Formula & Space group & Case & observed & Theory & Result \\
\hline
Br1 F1 Ga2 La5 Ni3 Si3 & R3m & - & - & r²SCAN+rVV10 & atomization energy per atom 5.12 eV per atom; electronic density of states at the Fermi level N(E$_{F}$) 0.597 per eV per atom \\
Ca3La2Ge5 & Cmcm & - & - & DFT (r2SCAN) & atomization energy per atom 4.17 eV per atom; electronic density of states at the Fermi level N(E$_{F}$) 0.37 per eV per atom \\
Mg3Mn2Ti5N10 & Cm & - & - & DFT (r2SCAN) & atomization energy per atom 5.59 eV per atom; electronic density of states at the Fermi level N(E$_{F}$) 0.203 per eV per atom \\
MgAlBO4 & P1 & - & - & DFT (r2SCAN) & atomization energy per atom 6.26 eV per atom \\
Ti3CN & P3112 & - & - & DFT (r2SCAN) & atomization energy per atom 6.62 eV per atom; electronic density of states at the Fermi level N(E$_{F}$) 0.37 per eV per atom \\
Li3SrSiO3N & P-1 & - & - & DFT (r2SCAN) & atomization energy per atom 4.95 eV per atom \\
Al1 Be1 Cu1 Mg1 S4 & Pc & - & - & DFT (r2SCAN) & atomization energy per atom 4.27 eV per atom \\
IrOsSbTeS2 & P21 & no spin & - & r²SCAN+rVV10 & atomization energy per atom 5.01 eV per atom \\
BeS (beryllium sulphide) & Cc & - & BeS (F-43m): cohesive energy = 824 kJ/mol (heats of formation) & DFT (r2SCAN) & atomization energy per atom 4.53 eV per atom \\
Hg1 O1 Ti2 & R$\bar{3}$m & - & - & DFT (r2SCAN) & atomization energy per atom 4.54 eV per atom; electronic density of states at the Fermi level N(E$_{F}$) 0.385 per eV per atom \\
Al3 Co4 Lu1 Y4 & Pmc2$_{1}$ & - & - & DFT (r2SCAN) & atomization energy per atom 4.44 eV per atom; electronic density of states at the Fermi level N(E$_{F}$) 0.631 per eV per atom \\
C12 Hf5 Nb13 Sn8 & P2/m & without spin polarization & - & DFT (r2SCAN) & atomization energy per atom 6.73 eV per atom; electronic density of states at the Fermi level N(E$_{F}$) 0.543 per eV per atom \\
Au6 Hf11 N6 & Pmmn & - & - & DFT (r2SCAN) & atomization energy per atom 6.44 eV per atom; electronic density of states at the Fermi level N(E$_{F}$) 0.28 per eV per atom \\